Bi2Re3O12 [P4/mmm]; r2SCAN meta-GGA; strain at the best match to cubic LaAlO3(001) that keeps its symmetry: 0.90 %; smallest cell that fits cubic LaAlO3(001) within 2%: 14 Å²; strain at the best simple match to cubic LaAlO3(001) that keeps its symmetry: 0.90 %; strain at the best simple match to cubic LaAlO3(001): 0.9 %